Task: estimate the harmonic transition-state theory on r²SCAN+rVV10//rev-vdW-DF2 result for the reaction cyclo[CCHCHCHCH]* → CHCHCHCHC* on Mo(321) (remark: the same calculation in rev-vdW-DF2 missed its lab check on barriers; the barrier may be far too high, as the path may not begin at the reactant's lowest pose).
Answer: base-10 logarithm of the forward reaction rate constant in s⁻¹ at 200 °C 2.9, base-10 logarithm of the forward reaction rate constant in s⁻¹ at 300 °C 4.7, base-10 logarithm of the forward reaction rate constant in s⁻¹ at 400 °C 6.0 and log10 kb(300 °C) in s⁻¹, backward reaction -1.5

Q: What does PBEsol (partly with r²SCAN force constants) + T-matrix give for a substitutional antimony impurity (Sb_C) in diamond (C) (electrically neutral, paramagnetic with 1 unpaired e⁻) (remark: not checked against measurements; leaves out scattering by the defect's spin or reorientation; rough, as its electronic state depends on the k-points; the force constants are rough; sensitive to a small gap between the defect's levels)?
A: The resonance frequency for phonon scattering is 5.8 THz.

Task: estimate the rev-vdW-DF2//r²SCAN+rVV10 result for the etch step (*Si)GeH(OH)2 → *SiH + Ge(OH)2(g) (Ge(OH)2 leaving) on Si(111) capped by a monolayer of H, one on each topmost Si (cell area 1.15 nm²) (remark: r2SCAN+rVV10 missed its lab check on desorption).
Answer: ΔE_rxn (to separated products) 0.46 eV and energy change on desorption of the gaseous product 0.18 eV

Q: What does HSE06 on r²SCAN geometries give for a Ga atom (bonded to 6 O at 1.87 to 2.33 Å) in amorphous In-Ga oxide (In:Ga = 1:1) (defect-free, quenched sample 4) (remark: such values missed their lab check; a learned potential made the glass; the sign means little, as η is near 1)?
A: The nuclear quadrupole coupling constant C_Q of ⁷¹Ga is 15.7 MHz.

Q: What does LDA on r²SCAN+rVV10 geometries give for a vacuum-separated Hf0.5Zr0.5O2 (001) slab containing 6 cation planes and constructed from the non-centrosymmetric orthorhombic structure (space group Pca2_1) (polar axis c, Hf and Zr in alternate planes, in-plane lattice relaxed, with areas as cut, with 1 × (OH⁻ added on the positive face and H⁺ added on the negative face) per 26 Å² cell) (remark: not checked against measurements)?
A: The surface energy per unit area (mean of both faces, relative to the crystal and free H2O at 0 K) is 1.25 J m⁻², the energy above the monoclinic bulk (space group P21/c), with H2O referenced to the free molecule at 0 K is 387.6 meV per cation and the relative energy of the parent bulk polymorph, referenced to bulk monoclinic P21/c is 43.9 meV per cation.

Q: What does r²SCAN+rVV10 give for a C atom (in C2H6O2Si; bonded to 3 H and O; one of 2 alike) of the adsorbed product of the step O-Si(nPr)(OMe)2* + H → O-Si(OMe)2* + C3H8 (earlier: Si(nPr)(OMe)3 binds at O-H and loses OMe as MeOH) on silanol-terminated SiO2 (α-cristobalite, (101) face) with 4.9 single ≡Si–OH sites per nm² (at a coverage of 0.61/nm²) (remark: the product may have lower forms)?
A: The r(C-H) is 1.09 Å, the r(C-O) is 1.44 Å and the Δz above the uppermost heavy atom of the adsorbate-free surface is 1.7 Å.

Task: estimate the transition-state theory on r²SCAN+rVV10 result for (2,4-dimethylpentadienyl)(ethylcyclopentadienyl)ruthenium adsorbed on a full inhibitor layer of pyridine (bound by pyridine → pyridine*; 2.5 per nm²), less one molecule per cell, on clean (0001) facet of Ru (A = 1.57 nm², P = 10 Pa) (remark: not checked against measurements; with estimated vibrations).
Answer: log10 of the equilibrium fractional coverage by the intact molecule at 250 °C, ignoring reactions -0.4

Task: estimate the r²SCAN-D4//ωB97X-D3(BJ) result for the gas-phase dissociative electron attachment e⁻ + Ga(NMe2) → Ga + NMe2⁻ (remark: not checked against measurements).
Answer: 0 K thermochemical threshold energy 2.58 eV

Task: estimate the r²SCAN+rVV10//rev-vdW-DF2 result for CH2CHCH2 adlayer on Si-terminated NiSi2(111) (A = 1.15 nm²) (remark: not checked against measurements; the surface itself rearranges).
Answer: E_form per adsorbate (mean, 2.6 nm⁻², reference states CH4(g), H2(g)) 2.58 eV, E_form per adsorbate (mean, 3.5 nm⁻², reference states CH4(g), H2(g)) 2.62 eV, E_form per adsorbate (mean, 4.3 nm⁻², reference states CH4(g), H2(g)) 2.72 eV and E_form per adsorbate (mean, 5.2 nm⁻², reference states CH4(g), H2(g)) 2.84 eV

Task: estimate the harmonic transition-state theory on optB88-vdW//rev-vdW-DF2 result for the elementary step P2* → 2 P* on RhAl(110) with mixed Al/Rh termination (remark: the same calculation in rev-vdW-DF2 missed its lab check on barriers).
Answer: log10 of the reverse rate constant in s⁻¹ at 300 °C, per site at unit coverages 8.1

Task: estimate the ωB97M-V/C-PCM//B3LYP-D4 result for the aqueous cleavage of the Si-N bond of SiH-NH at a corner of the cage Si4(NH)6, whose other corners bear H (a cluster model of silicon nitride) by OH⁻ (3 further explicit waters, etchant at 1 mol/L, associative path) (remark: this method missed its lab check).
Answer: Gibbs free energy of the reactant complex relative to the separated reactants at 25 °C 30.0 kJ/mol, first transition-state free energy referenced to the reactants at infinite separation (silicon–oxygen bond formation, 25 °C) 44.9 kJ/mol, ΔG of the adduct intermediate with respect to the separate reactants at 25 °C 18.1 kJ/mol, Gibbs energy of the Si–N cleavage/H-transfer transition state TS2 at 25 °C relative to the reactants at infinite separation 35.1 kJ/mol and G_rel of the product complex (25 °C, reference: infinitely separated reactants) -92.1 kJ/mol

Q: What does r²SCAN+rVV10 give for one NH3 molecule in Si4O5N2 glass (at the transition state in one cell's bottleneck window, ringed by 7 silicon, 3 nitrogen and 4 oxygen atoms, centered 2.03 Å from the nearest atom of the unperturbed matrix, closest approach 1.94 Å between hydrogen and oxygen) (remark: a learned potential made the glass; a lower path may be missing)?
A: The QTAIM charge of the molecule is 0.05 e, the r_max (longest bond in the molecule) is 1.008 Å, the largest shift in position of a host atom is 0.44 Å and the glass strain energy is 0.98 eV.

Q: What does DD-PBE0 on r²SCAN+rVV10 geometries give for anatase-type TiO2 doped with 2 Ti-site Sc and 2 O-site Cl per 8 formula units (energetically preferred among sampled configurations, mechanically free, P1 structure) (remark: not checked against measurements)?
A: The calculated E_gap is 4.31 eV.

Q: What does rev-vdW-DF2 on r²SCAN+rVV10 geometries give for single Cu atom on free-standing monolayer 1H-WSe2 with a single W vacancy (remark: not checked against measurements; assumes that the spin changes freely; leaving the opening costs more)?
A: The activation energy for passing through the sheet from above, starting from the landing site is 0.17 eV and the ΔE‡ for upward passage through the sheet, relative to the landing site on the lower face is 0.17 eV.

Q: What does rev-vdW-DF2//r²SCAN+rVV10 give for the H2O/β-Si3N4(0001) adsorption system with site densities of 6.0 per nm² for NH2 and 6.0 per nm² for NH (non-dissociative adsorption, θ = 0.67 nm⁻²) (remark: not checked against measurements)?
A: The electronic adsorption energy ΔE_ads, exothermic negative is -0.47 eV.

Task: estimate the DD-RSH-CAM result for tin-site niobium (Nb_Sn) in rutile SnO2 (remark: this method missed its lab check on levels).
Answer: zero-phonon energy for hole capture at a centre of charge 0 3.99 eV, structural relaxation energy after a defect of charge 0 captures a hole 0.91 eV, average phonon energy ⟨ħω⟩ for hole trapping at a defect of charge 0 82 meV, lower bound on the Huang–Rhys factor S for hole capture in charge state 0 11.1, crossing-point barrier for nonradiative multiphonon hole capture by the center in charge state 0 2.59 eV and luminescence band maximum for radiative capture of a hole by the defect with charge 0 3.07 eV

Q: What does PBEsol ΔSCF on r²SCAN+rVV10 geometries give for a Cl atom (bonded to Al, and to Rh of the surface; one of 2 alike) of intact adsorbed AlCl3 on bare Rh(111) (coverage 1.01 per nm²) (remark: not checked against measurements; at best metastable, as a reacted form is lower)?
A: The chemical shift of the chlorine 2p3/2 binding energy relative to chlorine bonded to aluminum in AlCl3 vapour, corrected by adding the work function of the adsorbate-free surface is -2.63 eV.

Q: What does transition-state theory on r²SCAN+rVV10 give for tris(dimethylamino)(methyl)silane adsorbed on clean (110) facet of W (A = 1.13 nm², P = 10 Pa)?
A: The log10 of the equilibrium fractional coverage by the intact molecule at 250 °C, ignoring reactions is -0.1.

Task: estimate the PBEsol (partly with r²SCAN force constants) + T-matrix and Boltzmann transport result for indium-site zirconium (Zr_In) in ZnInGaO4 (R3m) (ordered structure, +1 charge state, defect concentration 1×10²⁰ cm⁻³, electron-phonon scattering neglected) (remark: the same calculation in r2SCAN missed its lab check on dopants that give free carriers; the defect's scattering is probably a little low; the change in the bonds probably reaches beyond the atoms calculated; the real, disordered material conducts heat much less well).
Answer: mean defect-induced phonon scattering rate at 0.5 THz 0.0031 ns⁻¹, mean defect-induced phonon scattering rate at 1 THz 0.050 ns⁻¹, mean defect-induced phonon scattering rate at 1.5 THz 0.30 ns⁻¹, mean defect-induced phonon scattering rate at 2 THz 1.6 ns⁻¹, mean defect-induced phonon scattering rate at 3 THz 14 ns⁻¹ and mean defect-induced phonon scattering rate at 4 THz 29 ns⁻¹

Q: What does RPBE on rescaled rev-vdW-DF2 geometries give for Al-terminated Al3Ti(110) with one Ti atom 4.0 Å below the surface replaced by Hf (remark: the same calculation in rev-vdW-DF2 missed its lab check on pure metals; run without spin, though it may be magnetic)?
A: The E_f(Hf_Ti) with respect to solid Hf and Ti is 0.12 eV.

Task: estimate the r²SCAN result for the Ti-P pair (Ti on Al's site and P on Al's site) in Al (Fm-3m) (108-site supercell, 2.57 Å apart, on lattice sites 2.82 Å apart, sharing 4 host neighbours) (remark: this method missed its lab check on indium's pairs in Cu and Ag).
Answer: binding energy Eb (positive values indicate an attractive interaction) 0.179 eV

Q: What does r²SCAN give for N occupying the oxygen site in amorphous 1:1:4 In-Ga-Zn oxide (defect charge 0, two Zn–N bonds of 1.89 and 1.93 Å and one In–N bond of 2.09 Å) (remark: a learned potential made the glass)?
A: The Bader charge q_Bader of that N is -1.12 e.

Q: What does HSE give for interstitial O next to interstitial O in bixbyite In2O3 (Ia-3) (charge +1, spin 1/2, about C1 symmetry, nucleus: In with 6 O at 2.11 to 2.24 Å, 4.63 Å from the atom with the most spin)?
A: The e²Qq/h of ¹¹⁵In is 144 MHz, the electric field gradient asymmetry parameter is 0.68 and the Voronoi spin population of the atom is 0.000 electrons.

Q: What does RPBE give for a nitrogen interstitial (N_i) in Ni (Fm-3m) (FM, lowest-energy site, N coordinated by 6 Ni)?
A: The net Bader charge of nitrogen is -1.04 e, the QTAIM atomic basin volume of N is 7.3 Å³, the atomic magnetic moment of nitrogen is 0.02 μ_B and the Δμ_tot relative to the defect-free crystal is -2.7 μ_B.